Compound & Space group & Case & Functional & Remark & Result \\
\hline
Sr$_2$BiSbO$_6$ & #148 & external pressure of 8 GPa & DFT (PBEsol) & - & calculated direct band gap 2.976 eV \\
CdZn$_3$O$_4$ & #8 & - & SevenNet-0+D3(BJ) (machine-learned potential) & - & V/N 13.2 Å³ per atom \\
CuAlF$_6$ & #147 & - & B1WC & doubtful & highest spin moment of any atom 1.153 Bohr magnetons \\
YNi$_4$Si$_6$ & #121 & - & r2SCAN meta-GGA & - & D(E) averaged from about 0.4 eV below to about 0.4 eV above E$_F$ 0.370 states/eV per atom \\
TiGaBr$_6$ & #148 & - & r2SCAN+D3(BJ) & - & D(E) averaged from about 0.2 eV below to about 0.2 eV above E$_F$ 0.306 states/eV per atom \\
LaTaO4 & I41/amd & - & MACE-MPA-0 (machine-learned potential) & - & Hill shear modulus 35.65 GPa; polycrystalline Young's modulus (Hill) 96.66 GPa; c$_{11}$ 190.5 GPa; c$_{12}$ 51.54 GPa; c$_{13}$ 74.99 GPa; c$_{33}$ 229.0 GPa \\
Hf$_2$Ir$_2$Co$_2$InPb & #115 & - & MS0 & - & 589 nm reflectivity 47.01 %; real refractive index (589 nm) 4.839; optical extinction coefficient at a wavelength of 589 nm 1.560; real refractive index (193 nm) 1.750; optical extinction coefficient at a wavelength of 193 nm 2.624 \\
Ba6Bi3N2 & I4/mmm & +2% uniaxial strain along [110] & HSE06 hybrid DFT & doubtful: it relaxed to a cell whose proportions differ from the given one's by over 8% & V/N 38.0 Å³ per atom \\
Ba$_2$CoCuN & #123 & - & HSE06 hybrid DFT & without LO-TO splitting & highest-frequency Γ mode without LO–TO splitting 762 cm^-1 \\
C$_4$H$_5$N$_3$O$_2$ & #1 & - & GLLB-SC & - & hole effective mass m$_h$* harmonically averaged over directions 1.824 m_e \\
Mn$_2$FePb & #123 & - & DFT (PBEsol) & without LO-TO splitting & highest-frequency Γ mode without LO–TO splitting 257 cm^-1 \\
Ca$_4$Ir$_2$Ni$_2$AlGa & #5 & - & r2SCAN meta-GGA & doubtful: it includes the strain energy of another functional's geometry & formation energy from the elements -0.50 eV/atom \\
B$_4$As$_3$P & #215 & - & DFT (PBEsol) & - & V/N 13.1 Å³ per atom \\
TaNi$_4$Al$_5$ & #123 & - & r2SCAN meta-GGA & - & formation energy from the elements -0.62 eV/atom \\
RuAl$_2$ & #139 & [001] axis strained uniaxially by -0.5% & HSE06 hybrid DFT & - & total energy per atom referenced to zero strain 0.066 meV/atom; uniaxial stress (tension positive) -1.223 GPa \\
C$_4$Cl$_3$CoO$_4$Ge & #146 & - & r2SCAN+rVV10+SOC & - & calculated direct band gap 3.302 eV \\